{"compound": "tetragonal Sr4Zn", "space_group": "I4/mmm", "system": "neutral interstitial oxygen atom, 25 atoms/cell", "method": "r²SCAN", "density of electronic states g(E) within roughly 0.4 eV on either side of the Fermi level [states/eV per atom]": 0.987}
{"compound": "KV2Cl6", "space_group": "P-31m", "method": "PBEsol", "density of electronic states g(E) within roughly 0.4 eV on either side of the Fermi level [states/eV per atom]": 0.634, "spin polarization P close to the Fermi level [%]": 100, "largest atomic spin magnetic moment [Bohr magnetons]": 2.146}
{"compound": "tetragonal ZrTaIr6", "space_group": "P4/mmm", "system": "neutral vacant iridium site (site 1 of 2), 32 atoms/cell", "method": "vdW-DF-C09", "density of electronic states g(E) within roughly 0.4 eV on either side of the Fermi level [states/eV per atom]": 0.649}
{"compound": "MnFe4PdNi4", "space_group": "P4mm", "system": "Mo substituting for Fe (site 1 of 4), 12.5% Mo", "method": "r²SCAN", "density of electronic states g(E) within roughly 0.4 eV on either side of the Fermi level [states/eV per atom]": 0.704, "spin polarization P close to the Fermi level [%]": -32.62, "total spin magnetic moment of the cell [Bohr magnetons]": 32.49, "largest atomic spin magnetic moment [Bohr magnetons]": 3.822}
{"compound": "V2NbTa2C5", "space_group": "R-3m", "system": "N substituting for C (next to 3 Nb and 3 V), 1 in 20", "method": "PBEsol", "remark": "doubtful: the cells may differ in a second way, such as a distortion that only some of them made, so their differences needn't come from the stated change", "density of electronic states g(E) within roughly 0.4 eV on either side of the Fermi level [states/eV per atom]": 0.388}
{"compound": "tetragonal Ba2CuZnO4", "space_group": "P4/mmm", "system": "gallium-on-zinc substitution, 1-in-4 replacement", "method": "r²SCAN", "density of electronic states g(E) within roughly 0.4 eV on either side of the Fermi level [states/eV per atom]": 0.188}
{"compound": "monoclinic scandium disilicide (ScSi2)", "space_group": "C2/c", "method": "MS-B86bl", "density of electronic states g(E) within roughly 0.4 eV on either side of the Fermi level [states/eV per atom]": 0.385}
{"compound": "hexagonal BaMg6Zn4", "space_group": "P-6m2", "method": "HSEsol", "remark": "doubtful", "density of electronic states g(E) within roughly 0.4 eV on either side of the Fermi level [states/eV per atom]": 0.327}